{"formula": "Cr2Ta2O11", "sg": "R-3m, no. 166", "xc": "HSE06", "theoretical smallest direct gap [eV]": 3.15}
{"formula": "CdSiN2", "sg": "I-42d, no. 122", "xc": "HSE06", "theoretical smallest direct gap [eV]": 3.59}
{"formula": "Cs2CdGeTe4", "sg": "I-42m", "xc": "HSE06", "theoretical smallest direct gap [eV]": 1.87}
{"formula": "Zn2SnSiAs4", "sg": "I-4, no. 82", "xc": "HSE06", "theoretical smallest direct gap [eV]": 1.37}